r²SCAN+rVV10 run on SiH2(NHtBu)2 adsorbed on bare α-quartz SiO2(0001), closed by siloxane bridges, intact molecule, surface coverage 0.70 nm^-2 finished: shortest nonbonded H···O distance between adsorbate H and surface O = 2.32 angstrom